DFT results

We ran BEEF-vdW on rev-vdW-DF2 geometries on an ordered monolayer of the phosphonic acid C18H39O3P (R-PO(OH)2 → RPO3H* + H*, R = octadecyl, H* on a surface anion) on bare α-Al2O3(0001) slab (remark: this kind of calculation missed its lab check; at one density or more, protons moved, so the layer isn't quite the equation's product; at one density or more, includes a rearrangement of the surface) and found that its grafting density σ with minimum energy per molecule (σ = 2.56, 3.41 or 5.11) is 2.56 molecules/nm². When an ordered monolayer of the phosphonic acid C2H7O3P (R-PO(OH)2 → RPO3H* + ½ H2, R = ethyl) on bare Cu(100) is calculated with BEEF-vdW on rev-vdW-DF2 geometries (remark: this kind of calculation missed its lab check; at one density or more, a proton has passed between the heads, so the equation gives their average form), the grafting density σ with minimum energy per molecule (σ = 3.94, 4.51 or 5.26) is 3.94 molecules/nm².